Calculated properties

[optB88-vdW] HfCuAl (F-43m, cubic) (remark: without LO-TO splitting): highest phonon wavenumber at q = 0 (without LO–TO splitting) = 283 1/cm
[PBE0] WMo3Se2Te6 (Imm2, orthorhombic), sheared by +0.75% between the [001] and [100] axes (remark: doubtful: the k-points may have missed a band edge, or a crossing of bands): calculated band-gap energy = 1.70 eV